Relaxed structures from a DFT study of a Ge vacancy near the interface of SiO2 on Si0.75Ge0.25(001) strained to Si

They can include metastable forms and reference structures, such as a clean host or a free molecule. Learned potentials proposed many of the starting structures, and made any amorphous part.

A periodic cell (Ge19H6O69Si113, charge -3, net moment 1 μB), relaxed in r2SCAN:
207
Lattice="10.8886 0 0 0 10.8886 0 0.5327 0.1803 30.2467" pbc="T T T"
O 2.794 8.235 0.116
O 8.254 2.775 0.331
Si 1.647 7.133 0.591
Si 3.914 9.351 0.626
Si 4.402 4.083 0.679
Si 1.257 1.358 0.76
Si 7.492 7.41 0.813
Si 9.138 9.173 0.799
Si 7.156 1.689 0.934
Si 9.242 3.908 1.033
Si 2.814 5.43 1.809
Si 5.564 8.208 1.916
Si 2.809 0.063 1.976
Si 0.082 8.199 1.981
Si 8.255 0.02 2.146
Si 10.86 2.67 2.196
Si 5.662 2.998 2.306
Si 8.008 5.566 2.259
Si 4.426 6.563 3.21
Si 4.217 1.416 3.315
Si 1.522 4.069 3.305
Si 1.514 9.505 3.337
Si 9.669 6.796 3.383
Si 6.859 9.523 3.418
Si 9.509 1.403 3.575
Si 6.207 4.819 3.998
Si 2.999 8.049 4.594
Si 2.915 2.762 4.71
Ge 0.14 5.389 4.744
Si 8.304 8.16 4.739
Si 8.11 2.953 4.79
Ge 0.121 10.838 4.798
Ge 5.526 10.91 4.777
Si 4.478 4.089 5.89
Ge 6.91 6.574 5.895
Ge 1.564 1.365 6.118
Ge 1.614 6.773 6.081
Si 4.212 9.427 6.096
Ge 6.992 1.377 6.174
Si 9.68 4.004 6.168
Si 9.656 9.449 6.161
Si 3.046 5.36 7.375
Si 5.632 8.052 7.387
Si 0.177 2.685 7.527
Si 5.564 2.724 7.488
Si 8.339 5.418 7.464
Si 0.181 8.106 7.477
Si 2.896 10.811 7.481
Si 8.347 10.835 7.526
Si 4.231 1.334 8.818
Si 1.63 4.034 8.787
Si 6.997 4.038 8.834
Si 4.262 6.777 8.822
Si 9.701 6.753 8.829
Si 6.962 9.433 8.805
Si 1.527 9.467 8.843
Si 9.683 1.336 8.886
Si 2.927 2.687 10.213
Si 8.336 2.709 10.24
Ge 0.198 5.356 10.181
Ge 5.614 5.386 10.226
Si 2.904 8.141 10.202
Si 8.346 8.114 10.17
Ge 5.577 10.837 10.188
Ge 11.031 10.807 10.252
Ge 1.568 1.331 11.631
Si 4.259 4.017 11.637
Si 9.713 4.027 11.631
Ge 1.564 6.749 11.628
Ge 7.013 6.785 11.645
Si 9.628 9.425 11.609
Si 4.201 9.52 11.617
Ge 6.932 1.361 11.65
Si 5.579 8.191 12.941
Si 8.265 10.769 12.944
Si 11.062 2.679 12.991
Si 2.955 5.367 13.016
Si 8.38 5.379 13.032
Si 10.965 8.063 12.956
Si 5.555 2.733 13.103
Si 2.896 10.849 13.074
Si 9.638 1.247 14.205
Si 4.289 6.842 14.322
Si 1.445 9.393 14.267
Si 1.591 4.004 14.354
Si 7.007 4.085 14.437
Si 9.665 6.766 14.445
Si 6.901 9.481 14.379
Si 4.198 1.385 14.507
Si 10.901 10.693 15.532
Si 8.392 2.605 15.64
Si 2.82 8.112 15.649
Ge 11.114 5.367 15.747
Ge 5.785 5.682 15.784
Si 8.275 8.166 15.759
Ge 5.595 10.879 15.85
Si 3.04 2.926 15.894
O 1.059 0.798 16.328
Si 10.085 3.587 16.916
Si 4.219 4.559 17.029
Si 3.97 9.572 17.04
Si 9.415 9.707 17.033
Si 7.314 1.125 17.099
Si 1.822 6.528 17.071
Si 0.81 1.979 17.401
O 2.324 2.579 17.406
Ge 6.929 7.132 17.471
O 3.043 5.567 17.616
O 8.379 10.864 17.62
H 3.047 10.487 17.771
O 5.027 3.949 18.322
H 9.653 3.963 18.278
O 6.825 1.98 18.421
O 1.101 7.154 18.408
O 9.998 8.932 18.377
Si 5.326 8.521 18.571
O 11.208 1.261 18.779
Si 6.329 3.374 19.07
Si 10.633 7.641 19.124
O 7.555 4.442 19.169
O 9.583 6.394 19.209
Si 7.994 6.009 19.37
O 5.92 9.813 19.442
O 4.709 7.522 19.749
Si 10.91 1.246 20.35
O 5.843 3.079 20.579
O 11.046 8.128 20.623
O 9.318 1.185 20.723
Si 5.62 10.387 20.923
O 0.683 10.772 20.949
O 4.628 0.772 20.997
O 0.656 2.586 20.97
O 7.731 6.307 20.978
O 3.253 2.965 21.244
Si 4.714 2.329 21.441
Si 4.532 7.662 21.351
O 7.017 10.882 21.549
Si 10.915 9.427 21.57
O 1.586 4.954 21.67
O 3.013 7.262 21.748
Si 8.572 0.243 21.823
Si 1.788 3.338 21.827
O 4.908 9.189 21.769
O 9.333 9.702 21.826
O 5.486 6.662 22.182
Si 6.988 6.123 22.409
Si 2.3 6.08 22.589
O 6.942 4.574 22.906
O 5.207 2.511 22.976
O 0.758 9.167 22.982
O 8.699 0.938 23.269
O 1.569 2.82 23.343
O 3.418 5.27 23.432
O 7.657 7.005 23.6
O 1.266 6.701 23.655
Si 6.161 3.496 23.844
H 1.933 3.297 24.094
Si 0.618 8.088 24.173
O 9.964 7.808 24.474
Si 8.088 1.221 24.733
O 7.19 2.568 24.671
O 5.258 4.301 24.918
Si 8.537 7.256 24.942
Si 3.899 5.168 24.966
O 7.2 10.827 25.207
O 1.34 8.634 25.487
O 4.162 6.644 25.552
O 9.351 1.488 25.698
O 2.683 4.404 25.723
O 8.697 5.837 25.715
O 7.927 8.388 25.938
O 5.439 8.925 26.1
H 2.825 10.584 26.081
Si 6.906 9.616 26.261
O 0.77 2.722 26.385
Si 4.553 7.706 26.724
Si 2.111 9.443 26.665
Si 10.158 2.273 26.858
Si 2.006 3.598 26.966
O 9.344 3.643 27.18
Si 8.966 5.226 27.202
O 3.194 8.385 27.284
O 3.147 2.635 27.567
O 5.289 4.194 27.651
O 1.034 9.988 27.733
O 7.021 10.274 27.741
O 10.214 6.065 27.826
O 5.381 6.861 27.832
O 5.406 1.469 27.911
O 7.6 5.408 28.03
O 10.316 1.222 28.074
O 1.5 4.619 28.091
Si 4.605 2.835 28.251
Si 6.026 5.464 28.378
Si 6.156 0.308 28.789
Si 11.023 10.825 28.802
Si 11.366 5.599 28.892
O 1.373 6.81 29.463
O 9.934 9.828 29.453
O 5.077 10.222 29.497
H 7.816 7.297 29.616
O 7.076 1.095 29.844
O 4.501 3.078 29.836
O 1.054 0.459 29.999
O 10.589 4.804 30.038
O 5.799 5.332 29.965
H 2.368 2.549 30.108

A periodic cell (Ge19H6O69Si113, charge -3, net moment 1 μB), relaxed in r2SCAN:
207
Lattice="10.8886 0 0 0 10.8886 0 0.5327 0.1803 30.2467" pbc="T T T"
O 2.8 8.24 0.128
O 8.347 2.711 0.264
Si 1.669 7.125 0.62
Si 4.418 4.122 0.693
Si 3.943 9.329 0.657
Si 1.313 1.319 0.778
Si 7.235 1.622 0.84
Si 7.476 7.406 0.792
Si 9.158 9.137 0.803
Si 9.427 3.806 0.89
Si 2.832 5.45 1.859
Si 2.855 0.061 2.024
Si 8.293 5.535 2.021
Si 0.114 8.216 2.008
Si 5.561 8.173 1.962
Si 8.267 10.867 2.143
Si 0.044 2.628 2.227
Si 5.731 2.888 2.172
Si 1.548 4.078 3.344
Si 4.368 6.6 3.307
Si 4.238 1.464 3.369
Si 9.69 6.825 3.404
Si 1.511 9.54 3.381
Si 6.853 9.509 3.436
Si 9.579 1.314 3.557
Si 6.84 4.44 3.581
Si 2.961 8.083 4.62
Si 2.993 2.881 4.791
Si 8.237 2.857 4.764
Ge 0.146 5.409 4.761
Si 8.194 8.062 4.781
Ge 5.517 10.908 4.794
Ge 0.115 10.813 4.867
Ge 6.636 6.404 5.859
Si 4.451 4.336 6.016
Ge 1.569 1.423 6.106
Ge 1.575 6.814 6.125
Si 9.564 9.422 6.146
Si 4.18 9.453 6.129
Ge 6.925 1.439 6.176
Si 9.658 4.056 6.186
Si 8.245 5.447 7.447
Si 5.595 8.064 7.412
Si 0.146 2.707 7.531
Si 5.499 2.811 7.494
Si 2.93 5.386 7.485
Si 10.997 8.134 7.495
Si 2.858 10.859 7.493
Si 8.283 10.862 7.511
Si 4.204 1.378 8.825
Si 9.627 6.759 8.825
Si 1.479 9.499 8.846
Si 6.893 9.467 8.814
Si 9.638 1.349 8.879
Si 1.532 4.067 8.854
Si 6.963 4.058 8.858
Si 4.203 6.821 8.86
Si 2.889 2.722 10.231
Ge 5.573 5.419 10.24
Ge 10.992 5.386 10.223
Si 8.293 8.145 10.17
Si 2.852 8.18 10.238
Ge 5.528 10.869 10.207
Si 8.297 2.723 10.263
Ge 10.996 10.841 10.262
Ge 1.535 1.36 11.646
Ge 1.504 6.773 11.635
Si 9.588 9.453 11.608
Si 4.162 9.553 11.647
Ge 6.88 1.381 11.661
Si 9.653 4.048 11.672
Si 4.221 4.055 11.659
Ge 6.972 6.815 11.656
Si 11.04 2.707 13.019
Si 2.911 5.419 13.035
Si 10.931 8.089 12.977
Si 5.551 8.22 12.964
Si 8.223 10.806 12.957
Si 5.534 2.764 13.128
Si 8.328 5.414 13.063
Si 2.857 10.892 13.105
Si 9.61 1.273 14.223
Si 4.263 6.873 14.341
Si 1.412 9.421 14.29
Si 1.558 4.046 14.382
Si 6.872 9.512 14.402
Si 4.179 1.413 14.536
Si 6.968 4.117 14.467
Si 9.636 6.787 14.469
Si 10.891 10.737 15.566
Si 8.367 2.637 15.666
Si 2.801 8.146 15.676
Ge 11.089 5.405 15.79
Ge 5.771 5.732 15.816
Si 8.259 8.202 15.788
Si 3.024 2.968 15.925
Ge 5.578 10.911 15.884
O 1.057 0.848 16.336
Si 10.064 3.612 16.948
Si 7.3 1.157 17.129
Si 4.209 4.6 17.058
Si 1.814 6.562 17.097
Si 3.957 9.598 17.075
Si 9.404 9.744 17.067
Si 0.8 2.011 17.428
O 2.309 2.621 17.435
Ge 6.927 7.176 17.499
O 3.026 5.597 17.648
O 8.368 10.9 17.65
H 3.036 10.515 17.806
O 5.013 3.981 18.348
H 9.635 3.971 18.315
O 6.815 2.015 18.446
O 1.106 7.203 18.43
O 9.992 8.967 18.405
Si 5.337 8.563 18.6
O 11.205 1.263 18.79
Si 6.321 3.412 19.092
Si 10.632 7.673 19.144
O 7.544 4.484 19.175
O 9.591 6.418 19.202
Si 8.001 6.046 19.376
O 5.922 9.859 19.466
O 4.748 7.547 19.773
Si 10.916 1.262 20.365
O 5.846 3.113 20.601
O 11.045 8.145 20.644
O 9.325 1.201 20.736
O 4.637 0.801 21.032
O 0.664 2.612 20.959
O 7.754 6.348 20.98
Si 5.631 10.419 20.956
O 0.69 10.791 20.97
O 3.259 2.99 21.256
Si 4.564 7.683 21.376
Si 4.72 2.361 21.466
Si 10.923 9.444 21.594
O 7.029 10.913 21.581
O 1.591 4.981 21.667
O 3.041 7.282 21.747
Si 8.588 0.263 21.845
Si 1.79 3.363 21.829
O 4.93 9.213 21.796
O 9.34 9.717 21.843
O 5.523 6.688 22.206
Si 7.025 6.136 22.414
Si 2.332 6.092 22.583
O 6.998 4.574 22.873
O 5.221 2.548 22.998
O 0.772 9.174 22.998
O 8.743 0.954 23.288
O 1.557 2.844 23.338
O 3.472 5.27 23.381
O 7.706 6.995 23.61
O 1.327 6.715 23.675
Si 6.215 3.52 23.837
H 1.989 3.27 24.087
Si 0.656 8.093 24.191
O 10.009 7.785 24.496
Si 8.108 1.221 24.746
O 7.224 2.577 24.669
O 5.349 4.377 24.899
Si 3.932 5.143 24.92
Si 8.576 7.247 24.958
O 7.2 10.824 25.175
O 1.371 8.66 25.499
O 2.759 4.239 25.582
O 4.078 6.609 25.565
O 9.353 1.469 25.739
O 8.728 5.837 25.746
O 7.951 8.393 25.923
O 5.442 8.871 25.996
H 2.841 10.617 26.102
Si 6.89 9.594 26.208
O 0.772 2.726 26.407
Si 4.549 7.691 26.688
Si 2.138 9.467 26.682
Si 10.168 2.265 26.89
Si 2.043 3.601 26.898
O 9.35 3.634 27.196
Si 8.973 5.216 27.236
O 3.231 8.413 27.287
O 3.127 2.648 27.608
O 5.278 4.191 27.653
O 6.953 10.234 27.69
O 1.623 4.821 27.847
O 5.403 6.861 27.784
O 1.062 9.991 27.758
O 5.386 1.472 27.944
O 10.193 6.057 27.906
O 7.595 5.386 28.042
O 10.345 1.216 28.103
Si 4.592 2.843 28.28
Si 6.019 5.467 28.367
Si 6.151 0.281 28.769
Si 0.569 5.575 28.829
Si 11.042 10.814 28.833
O 1.363 6.797 29.505
O 9.947 9.807 29.458
O 5.081 10.229 29.527
H 7.764 7.359 29.589
O 7.182 1.02 29.748
O 4.495 3.114 29.859
O 10.875 4.494 29.856
O 1.057 0.425 30.05
O 5.777 5.375 29.954
H 2.393 2.496 30.095

A periodic cell (Ge19H6O69Si113, charge -2), relaxed in r2SCAN:
207
Lattice="10.8886 0 0 0 10.8886 0 0.5327 0.1803 30.2467" pbc="T T T"
O 2.774 8.183 0.168
O 8.303 2.68 0.312
Si 1.627 7.077 0.625
Si 1.235 1.252 0.7
Si 4.369 4.095 0.701
Si 3.926 9.235 0.733
Si 7.222 1.544 0.842
Si 9.067 9.035 0.809
Si 7.369 7.299 0.923
Si 9.306 3.804 0.998
Si 2.784 5.423 1.878
Si 2.794 0.019 1.964
Si 0.036 8.146 2.007
Si 5.655 2.749 2.116
Si 5.482 8.052 2.14
Si 10.919 2.612 2.173
Si 8.097 5.449 2.25
Si 8.244 10.796 2.155
Si 4.169 1.384 3.32
Si 1.502 4.049 3.312
Si 1.436 9.541 3.337
Si 9.602 1.269 3.515
Si 4.161 6.526 3.52
Si 9.632 6.769 3.453
Si 6.811 9.488 3.478
Si 6.681 4.092 3.746
Si 2.858 8.172 4.632
Si 3.069 2.949 4.68
Ge 5.503 0.041 4.802
Si 8.302 2.737 4.796
Ge 0.161 5.404 4.771
Si 8.213 8.106 4.808
Ge 0.166 10.869 4.851
Si 4.811 4.656 5.444
Ge 1.646 1.508 6.08
Ge 6.737 6.607 6.064
Ge 1.553 6.862 6.125
Si 4.166 9.494 6.132
Ge 6.958 1.399 6.209
Si 9.671 4.064 6.179
Si 9.62 9.479 6.168
Si 5.596 2.991 7.312
Si 3.142 5.51 7.267
Si 2.907 0.055 7.489
Si 0.214 2.771 7.513
Si 8.322 5.48 7.492
Si 0.15 8.195 7.515
Si 5.616 8.2 7.485
Si 8.351 10.897 7.542
Si 4.295 1.527 8.714
Si 1.703 4.153 8.71
Si 7.008 4.09 8.845
Si 9.698 6.818 8.843
Si 4.248 6.873 8.849
Si 1.534 9.569 8.841
Si 9.712 1.41 8.875
Si 6.965 9.552 8.86
Ge 5.579 0.113 10.164
Si 2.962 2.796 10.17
Ge 0.247 5.436 10.15
Ge 5.624 5.465 10.219
Si 2.905 8.243 10.224
Si 8.342 8.184 10.19
Si 8.365 2.783 10.25
Ge 11.047 10.893 10.26
Ge 1.605 1.427 11.6
Si 4.274 4.106 11.636
Si 9.758 4.109 11.614
Ge 1.569 6.831 11.622
Si 9.643 9.503 11.607
Si 4.229 9.638 11.599
Ge 6.949 1.447 11.655
Ge 7.015 6.852 11.65
Si 5.599 8.284 12.933
Si 11.103 2.757 12.987
Si 2.965 5.465 13.019
Si 8.406 5.459 13.025
Si 10.983 8.133 12.966
Si 8.273 10.852 12.952
Si 5.583 2.814 13.111
Si 2.914 10.951 13.071
Si 9.666 1.327 14.203
Si 4.308 6.935 14.319
Si 1.467 9.477 14.261
Si 1.607 4.088 14.364
Si 7.036 4.162 14.438
Si 6.92 9.551 14.389
Si 4.228 1.454 14.522
Si 9.686 6.828 14.457
Si 10.932 10.775 15.547
Si 8.414 2.676 15.658
Si 2.834 8.194 15.661
Ge 11.132 5.435 15.771
Ge 5.809 5.761 15.779
Si 8.29 8.225 15.779
Si 3.054 2.995 15.916
Ge 5.618 10.941 15.868
O 1.092 0.877 16.334
Si 10.109 3.648 16.941
Si 4.245 4.631 17.029
Si 9.442 9.767 17.048
Si 7.337 1.185 17.111
Si 1.845 6.601 17.082
Si 3.995 9.634 17.062
Si 0.831 2.034 17.434
O 2.34 2.651 17.424
Ge 6.953 7.181 17.486
O 3.074 5.646 17.61
O 8.41 10.93 17.623
H 3.079 10.557 17.79
O 5.057 4.019 18.31
H 9.677 4.027 18.301
O 6.833 2.028 18.426
O 1.123 7.214 18.418
O 10.026 8.986 18.382
Si 5.35 8.564 18.588
O 0.33 1.278 18.785
Si 6.34 3.423 19.079
Si 10.652 7.692 19.139
O 7.576 4.479 19.162
O 9.6 6.447 19.207
Si 8.018 6.042 19.383
O 5.952 9.849 19.452
O 4.74 7.552 19.752
Si 10.911 1.272 20.363
O 5.832 3.126 20.575
O 11.062 8.167 20.637
O 9.319 1.209 20.734
O 0.649 2.628 20.948
Si 5.629 10.422 20.933
O 4.632 0.803 20.973
O 7.75 6.31 20.987
O 0.684 10.805 20.979
O 3.244 2.989 21.231
Si 4.706 2.357 21.432
Si 4.555 7.685 21.359
Si 10.915 9.456 21.598
O 7.016 10.926 21.569
O 1.582 4.986 21.656
O 3.038 7.276 21.742
Si 8.576 0.267 21.839
Si 1.781 3.369 21.817
O 4.919 9.218 21.769
O 9.327 9.72 21.824
O 5.512 6.688 22.188
Si 7.002 6.115 22.418
Si 2.318 6.094 22.579
O 6.935 4.566 22.912
O 5.196 2.518 22.969
O 0.734 9.181 23.016
O 8.715 0.939 23.294
O 1.547 2.84 23.324
O 3.43 5.248 23.398
O 7.694 6.975 23.606
O 1.312 6.723 23.666
Si 6.154 3.486 23.851
H 1.927 3.29 24.084
Si 0.633 8.088 24.201
O 9.994 7.754 24.522
Si 8.061 1.188 24.747
O 7.168 2.539 24.678
O 5.25 4.289 24.928
Si 3.865 5.115 24.944
Si 8.556 7.21 24.961
O 7.163 10.781 25.174
O 1.354 8.648 25.511
O 4.059 6.583 25.568
O 2.648 4.298 25.652
O 8.688 5.789 25.741
O 9.295 1.431 25.757
O 7.922 8.349 25.929
O 5.411 8.829 26.03
Si 6.863 9.55 26.208
H 2.796 10.596 26.209
O 0.736 2.649 26.428
Si 4.52 7.642 26.71
Si 2.099 9.416 26.731
Si 10.125 2.204 26.909
Si 1.987 3.545 26.938
O 9.333 3.59 27.23
Si 8.957 5.176 27.228
O 3.2 8.357 27.32
O 3.133 2.6 27.553
O 5.325 4.083 27.696
O 6.934 10.189 27.693
O 5.363 6.778 27.795
O 1.006 9.895 27.821
O 10.198 6.026 27.852
O 1.526 4.629 28.029
O 10.29 1.135 28.117
O 5.301 1.367 28.078
O 7.596 5.367 28.066
Si 4.552 2.781 28.315
Si 6.015 5.401 28.379
Si 6.154 0.185 28.817
Si 11.383 5.557 28.876
Si 10.937 10.71 28.855
O 1.361 6.769 29.49
O 9.826 9.692 29.456
O 5.192 10.072 29.644
O 7.222 0.947 29.741
H 7.632 7.202 29.736
H 2.257 2.321 29.887
O 4.35 3.124 29.878
O 10.649 4.704 30.013
O 5.758 5.318 29.971
O 0.878 0.298 30.143

A periodic cell (Ge19H6O69Si113, charge -2), relaxed in r2SCAN:
207
Lattice="10.8886 0 0 0 10.8886 0 0.5327 0.1803 30.2467" pbc="T T T"
O 2.789 8.243 0.129
O 8.253 2.781 0.339
Si 1.643 7.139 0.592
Si 3.912 9.358 0.626
Si 4.394 4.09 0.674
Si 1.252 1.36 0.761
Si 7.486 7.416 0.811
Si 9.132 9.178 0.795
Si 7.155 1.693 0.933
Si 9.246 3.912 1.033
Si 2.811 5.435 1.811
Si 5.561 8.213 1.917
Si 2.808 0.071 1.978
Si 0.077 8.205 1.981
Si 8.251 0.023 2.147
Si 10.861 2.675 2.201
Si 5.653 2.999 2.299
Si 8.012 5.574 2.252
Si 4.428 6.561 3.206
Si 4.209 1.423 3.323
Si 1.52 4.075 3.309
Si 1.512 9.509 3.336
Si 9.665 6.806 3.387
Si 6.855 9.527 3.42
Si 9.509 1.403 3.573
Si 6.225 4.809 3.956
Si 3 8.05 4.594
Si 2.912 2.773 4.72
Ge 0.137 5.398 4.745
Si 8.296 8.164 4.744
Ge 5.522 0.028 4.778
Si 8.11 2.955 4.788
Ge 0.118 10.838 4.798
Si 4.476 4.102 5.895
Ge 6.897 6.573 5.891
Ge 1.557 1.369 6.115
Ge 1.611 6.779 6.081
Si 4.21 9.433 6.095
Ge 6.986 1.384 6.172
Si 9.676 4.013 6.165
Si 9.651 9.454 6.161
Si 3.041 5.368 7.374
Si 5.629 8.057 7.384
Si 0.173 2.691 7.524
Si 5.562 2.733 7.488
Si 8.332 5.425 7.46
Si 0.18 8.111 7.477
Si 2.891 10.82 7.478
Si 8.342 10.845 7.524
Si 4.228 1.341 8.816
Si 1.625 4.041 8.785
Si 6.992 4.048 8.835
Si 4.259 6.784 8.822
Si 9.697 6.755 8.824
Si 6.955 9.439 8.801
Si 1.521 9.476 8.844
Si 9.679 1.342 8.888
Si 2.929 2.698 10.216
Si 8.332 2.719 10.25
Ge 0.193 5.362 10.182
Ge 5.614 5.399 10.229
Si 8.343 8.121 10.171
Si 2.902 8.15 10.211
Ge 5.572 10.843 10.188
Ge 11.036 10.823 10.256
Ge 1.572 1.343 11.635
Ge 6.923 1.365 11.644
Si 4.26 4.033 11.642
Si 9.712 4.038 11.639
Ge 1.554 6.755 11.622
Ge 7.012 6.793 11.646
Si 9.629 9.439 11.603
Si 4.207 9.527 11.626
Si 8.259 10.789 12.95
Si 11.073 2.689 13.004
Si 2.95 5.395 13.024
Si 8.379 5.398 13.044
Si 10.972 8.07 12.964
Si 5.59 8.2 12.954
Si 5.569 2.742 13.112
Si 2.897 10.87 13.085
Si 9.639 1.262 14.214
Si 4.295 6.857 14.335
Si 1.447 9.408 14.276
Si 1.587 4.029 14.369
Si 6.905 9.496 14.393
Si 4.211 1.391 14.522
Si 7.011 4.101 14.451
Si 9.671 6.774 14.46
Si 10.917 10.72 15.555
Si 8.397 2.621 15.663
Si 2.825 8.128 15.668
Ge 11.12 5.388 15.776
Ge 5.798 5.704 15.806
Si 8.28 8.179 15.782
Si 3.047 2.944 15.913
Ge 5.608 10.893 15.874
O 1.075 0.834 16.329
Si 10.092 3.603 16.939
Si 4.231 4.574 17.049
Si 7.324 1.141 17.125
Si 1.833 6.546 17.097
Si 3.976 9.588 17.057
Si 9.428 9.723 17.056
Si 0.819 1.996 17.426
O 2.332 2.602 17.42
Ge 6.939 7.152 17.495
O 3.053 5.581 17.629
O 8.395 10.882 17.633
H 3.05 10.512 17.771
O 5.039 3.959 18.331
H 9.657 3.979 18.299
O 6.836 1.995 18.439
O 1.114 7.171 18.429
O 10.016 8.945 18.387
Si 5.332 8.543 18.594
O 11.212 1.258 18.784
Si 6.339 3.39 19.093
O 7.564 4.461 19.169
O 9.594 6.411 19.217
Si 10.646 7.657 19.15
Si 8.008 6.022 19.392
O 5.925 9.838 19.448
O 4.72 7.537 19.759
Si 10.92 1.26 20.363
O 5.854 3.101 20.596
O 11.053 8.147 20.643
O 9.33 1.203 20.734
Si 5.627 10.409 20.936
O 4.636 0.794 21.002
O 0.674 2.609 20.95
O 7.739 6.318 20.99
O 0.695 10.788 20.962
O 3.264 2.989 21.249
Si 4.538 7.678 21.366
Si 4.721 2.348 21.458
Si 10.925 9.447 21.594
O 7.028 10.901 21.55
O 1.593 4.975 21.67
Si 8.58 0.264 21.837
Si 1.796 3.359 21.828
O 3.019 7.279 21.754
O 4.917 9.207 21.774
O 9.342 9.722 21.838
O 5.495 6.678 22.188
Si 6.995 6.135 22.427
Si 2.305 6.096 22.596
O 6.947 4.586 22.918
O 5.214 2.524 22.991
O 0.765 9.186 23.002
O 8.7 0.96 23.28
O 1.563 2.831 23.336
O 3.423 5.284 23.435
O 7.664 7.02 23.61
O 1.272 6.717 23.661
Si 6.167 3.51 23.861
H 1.919 3.3 24.095
Si 0.624 8.1 24.19
O 9.97 7.818 24.486
Si 8.088 1.233 24.747
O 7.194 2.582 24.689
O 5.26 4.318 24.929
Si 3.898 5.18 24.973
Si 8.543 7.268 24.955
O 7.2 10.837 25.212
O 1.346 8.642 25.505
O 4.157 6.656 25.56
O 9.351 1.491 25.714
O 2.681 4.413 25.725
O 8.697 5.846 25.724
O 7.932 8.399 25.949
O 5.441 8.934 26.105
H 2.826 10.598 26.097
Si 6.907 9.625 26.266
O 0.768 2.73 26.386
Si 4.555 7.717 26.731
Si 2.117 9.454 26.679
Si 10.159 2.281 26.867
Si 2.004 3.606 26.965
O 9.345 3.65 27.192
Si 8.964 5.232 27.209
O 3.201 8.398 27.3
O 3.143 2.641 27.57
O 5.285 4.201 27.658
O 7.021 10.283 27.747
O 10.208 6.073 27.838
O 5.382 6.87 27.838
O 1.04 9.995 27.752
O 5.402 1.477 27.918
O 7.599 5.412 28.041
O 10.324 1.235 28.088
O 1.5 4.627 28.094
Si 4.599 2.842 28.252
Si 6.024 5.471 28.38
Si 6.153 0.315 28.79
Si 11.02 10.831 28.81
Si 11.366 5.605 28.893
O 1.373 6.816 29.467
O 9.923 9.833 29.453
O 5.076 10.228 29.504
H 7.81 7.299 29.616
O 4.491 3.084 29.84
O 7.07 1.1 29.852
O 1.035 0.45 30.029
O 10.599 4.811 30.049
O 5.794 5.34 29.97
H 2.359 2.543 30.098
